Calculated properties

Q: What does r2SCAN ΔSCF on r2SCAN+rVV10 geometries give for a C atom (bonded to 3 H and N; one of 6 alike) of intact adsorbed SiH(NMe2)3 on pristine TiN (100) facet (at a coverage of 0.86/nm²) (remark: not checked against measurements)?
A: The initial-state part of the C 1s shift (relative to C bonded to 3 H and N in gaseous SiH(NMe2)3, after adding the adsorbate-free surface's work function) is 0.25 eV.

Q: What does r2SCAN ΔSCF on r2SCAN+rVV10 geometries give for a C atom (in C5H5FeO3; bonded to H, O and 2 C; one of 2 alike) of the adsorbed product of the step O-Fe(C5H5)* + O3 → O-Fe(C5H5O3)* (earlier: FeCp2 binds at O-H and loses Cp as CpH) on α-cristobalite SiO2(101) surface with 4.9 single silanol groups per nm² (at a coverage of 0.61/nm²) (remark: not checked against measurements; the product may have lower forms)?
A: The initial-state part of the C 1s shift (relative to C bonded to H, 2 C and Fe in gaseous FeCp2) is 2.16 eV.

Task: estimate the r2SCAN ΔSCF on r2SCAN+rVV10 geometries result for a C atom (bonded to 2 H, C and S) of intact adsorbed EtSH on bare 4H-SiC(11-20) (at a coverage of 0.93/nm²) (remark: not checked against measurements; at best metastable, as a reacted form is lower).
Answer: initial-state part of the C 1s shift (relative to C bonded to 2 H, C and S in gaseous EtSH) 1.52 eV

Q: What does r2SCAN ΔSCF on r2SCAN+rVV10 geometries give for a C atom (bonded to H, 2 C and Co; one of 5 alike) of intact adsorbed CoCp(CO)2 on bare Ge(100) p(2×2) surface with tilted dimers (at a coverage of 0.78/nm²) (remark: not checked against measurements)?
A: The initial-state part of the C 1s shift (relative to C bonded to H, 2 C and Co in gaseous CoCp(CO)2) is 1.47 eV.